First-principles data

Calculations on wurtzite-stannite CdCu2GeS4 [Pmn21] with a switching path (energies and Berry phases in r²SCAN+rVV10) yield an ideal switching field of 46.7 MV/cm.
With r2SCAN meta-GGA, we obtain for tetragonal CoThAsN [P4/nmm] (remark: the magnetic order is undecided) a maximum atomic magnetic moment μ_max of 0.68 μB, a spontaneous magnetization of 0.11 T, an absolute DOS spin polarization at E_F of 33 % and an energy of the lowest non-ferromagnetic order relative to the ferromagnetic state of 0.0 meV per magnetic atom.
With r2SCAN meta-GGA, we obtain for rhombohedral ZrInS2 [R3m] a lowest principal plasma energy of 1.68 eV, a solar absorptivity of a planar surface of 55 %, a localized surface plasmon resonance quality factor −ε_1/ε_2 at 633 nm of 0.00, a R at 633 nm of 15 %, a visible light transmission (VLT) at 10 nm film thickness of 64 % and a ΔR between polarizations at 633 nm of 16 points.
With r²SCAN+rVV10 with independent particles and HSE06's gap, at long wavelengths, we obtain for orthorhombic ThCuTlTe3 [Cmcm] (gap: HSE06, wavelength: 589, thickness: 500) a long-wavelength refractive index (IPA) of 3.12 and an IPA birefringence Δn(0) in the static limit of 0.183.
Calculations on hexagonal BeLa [P63/mmc] with r2SCAN meta-GGA yield a magnetic moment of 0.0 Bohr magnetons per atom.
With r2SCAN meta-GGA, we obtain for orthorhombic PdGeO3 [Pmma] a density of 5.81 g/cm3, an energy relative to competing phases of 148 meV/atom and a cohesion energy of 4.48 eV/atom.
Calculations on tetragonal Nb5Te4 [I4/m] with r²SCAN+rVV10, from the optical spectrum yield a plasma frequency of the Drude term of 2.81 eV.
Calculations on orthorhombic ordered W0.5Mo0.5S2 [Pmm2] with r²SCAN+D4 with independent particles and r²SCAN+D4's gap yield an independent-particle electronic dielectric constant of 10.92 and a spread in the absorption edge across light polarizations of 0.76 eV.
Calculations on monoclinic NbO4Cl [Pc] with r²SCAN+rVV10 yield a lowest optical phonon frequency of 75 cm-1, a top of the phonon spectrum at Γ with the LO–TO correction applied of 961 cm-1, a total hyperbolic bandwidth of 551 cm-1 and a wavenumber of the lowest infrared-active vibration of 75 cm-1.
With DFT (PBEsol), we obtain for cubic ZnRu2Sc [Fm-3m] a theoretical energy gap of 0.0 eV.
With r2SCAN meta-GGA, we obtain for tetragonal KCsCl2F2 [P4/mmm] (spin-restricted) a formation energy per atom of -2.0 eV/atom.
Calculations on monoclinic FeCrAs4 [P2/m] with r2SCAN meta-GGA yield a density of 6.86 g/cm3, an energy relative to competing phases of 28 meV/atom, a cohesion energy of 3.45 eV/atom and a DOS at E_F of 0.36 per eV per atom.
Calculations on monoclinic CaSi2H4I2 [C2/m] with G0W0 with spin-orbit coupling yield a theoretical energy gap of 4.4 eV.
With r²SCAN, from the optical spectrum, we obtain for orthorhombic ZnPdCa [Pnma] a plasma frequency of the Drude term of 4.91 eV.
Calculations on Chevrel-phase Mo3Te4 with r²SCAN+rVV10 yield a magnetic moment of 0.0 Bohr magnetons per atom.
With DD-r²SCANH with spin-orbit coupling, we obtain for tetragonal PdK3H3 [P4/mbm] an excess of the smallest direct bandgap over the fundamental bandgap at the DD-r2SCANH level of 0.00 eV.
With HSE06 hybrid DFT, we obtain for tetragonal Nb3Ba2RbO10 [P4/mmm] a theoretical energy gap of 2.8 eV.
Calculations on rhombohedral GaY2TlS4 [R-3m] with r2SCAN meta-GGA yield a magnetic moment of 0.0 Bohr magnetons per atom.
With r2SCAN meta-GGA, we obtain for Ba2PtRhN2 [Pmmm] a density of 8.00 g/cm3, an energy relative to competing phases of -12 meV/atom, a cohesion energy of 4.81 eV/atom and a DOS at E_F of 0.31 per eV per atom.
Calculations on cubic AlSc3B [Pm-3m] with DFT (PBEsol) yield an average volume per atom of 20 Å3/atom.
Calculations on Pt2Si3 [P63/mmc] with r²SCAN, from the optical spectrum yield a plasma frequency of the Drude term of 6.06 eV.
With r²SCAN+rVV10, we obtain for tetragonal ZrO2 [P42/nmc] a magnetic moment of 0.0 Bohr magnetons per atom.
With r²SCAN+rVV10, we obtain for tetragonal InNaI4 [I-4] a formation energy per atom of -0.9 eV/atom.
Calculations on CaNiPF [P4/nmm] with DFT (PBEsol) yield a minimum eigenvalue of the electron-phonon resistivity tensor ρ_e-ph at 300 K of 24.12 μΩ cm, a resistivity anisotropy ρ_max/ρ_min of 265.89 and an electrical resistivity of a square nanowire 8 nm wide at 300 K of 32.0 μΩ cm.